First-principles data

DFT-HSE06 run on CdMg3Te4 (space group No. 215), N replacing Te, ordered phase of the alloy (remark: a lower state may be missing; a further charge may be stable; not checked against measurements) finished: most positive stable charge = 1 e, minimum stable charge state = -1 e
DFT-HSE06 run on AlInP2 (space group No. 115), interstitial Co (remark: a lower state may be missing; this method missed its lab check) finished: most positive stable charge = 2 e, minimum stable charge state = 0.00 e
DFT-HSE06 run on MgZn3Se4 (space group P-43m), interstitial Al, an ordered alloy (remark: a lower state may be missing; this method missed its lab check) finished: most positive stable charge = 3 e, minimum stable charge state = 0.00 e
r2SCAN+rVV10 with HSE06 band edges run on cristobalite-like GeSe2 (space group I-42d), Pb on Ge's site (remark: a further charge may be stable) finished: most positive stable charge = 0.00 e, minimum stable charge state = -2 e
DD-RSH-CAM run on Zn7MgSe8 (space group No. 216), Sn replacing Mg, ordered phase of the alloy (remark: a further charge may be stable) finished: most positive stable charge = 2 e, minimum stable charge state = 0.00 e
r2SCAN with HSE06 band edges run on zinc selenide, Sc replacing Zn (remark: a further charge may be stable; this method missed its lab check) finished: most positive stable charge = 1 e, minimum stable charge state = 0.00 e
DFT-HSE06 run on AlGa7As8 (space group No. 216), interstitial Si, ordered phase of the alloy (remark: a further charge may be stable; a charge may not be stable; a lower state may be missing; the guest may have taken a host atom's site; this method missed its lab check) finished: most positive stable charge = 4 e
r2SCAN+rVV10 with HSE06 band edges run on arsenic triselenide (space group No. 12), Li replacing As, Wyckoff position 4i, 6-fold coordinated by Se, average bond length 2.68 Å (remark: a further charge may be stable; this method missed its lab check) finished: most positive stable charge = 0.00 e, minimum stable charge state = -2 e
DFT-HSE06 run on F substituting for S in an isolated 2H-MoS2 monolayer biaxially stretched by 2% finished: stable charge state, max. = 1 e, lowest stable charge state = 0.00 e
DD-RSH-CAM run on indium nitride, Se replacing N (remark: a further charge may be stable; this method missed its lab check) finished: most positive stable charge = 1 e, minimum stable charge state = 0.00 e
r2SCAN with HSE06 band edges run on Zn4SeS3 (space group No. 215), Hf replacing Zn, ordered phase of the alloy finished: most positive stable charge = 2 e, minimum stable charge state = 0.00 e
r2SCAN with HSE06 band edges run on Si2CN4 (space group Aea2), Bi on C's site (remark: a further charge may be stable; this method missed its lab check) finished: most positive stable charge = 0.00 e
DD-RSH-CAM run on ZnMgSe2 (space group No. 115), Nb replacing Zn, ordered phase of the alloy finished: most positive stable charge = 3 e, minimum stable charge state = 0.00 e
DFT-HSE06 run on Al2SbAs (space group No. 115), Nb replacing Al, ordered phase of the alloy finished: most positive stable charge = 1 e, minimum stable charge state = 0.00 e
DD-RSH-CAM run on tetragonal lead titanate, Mn replacing Pb (remark: this method missed its lab check) finished: most positive stable charge = 1 e, minimum stable charge state = -1 e
DFT-HSE06 run on AlGaSb2 (space group No. 115), Cr replacing Al, ordered phase of the alloy (remark: a charge may not be stable; this method missed its lab check) finished: most positive stable charge = 1 e, minimum stable charge state = -2 e